Formula; Space group; System; Functional; r²SCAN-calculated mean κph at 600 K [W/(m·K)]; Smallest eigenvalue of the κL tensor at 600 K (r2SCAN-BTE) [W/(m·K)]; Ratio of κL in the most conductive direction to that in the least conductive at 600 K (Boltzmann transport, r²SCAN); Mean relative spectral width of the phonon modes at 600 K from Boltzmann transport theory at the r²SCAN level [%]; Proportion of κL due to wave-like phonon tunnelling at 600 K (Boltzmann equation, r2SCAN) [%]
SrLaAl3O7; Cmm2; temperature: 600; Boltzmann equation in r²SCAN; 1.91; 1.54; 1.45; 4.90; 41.00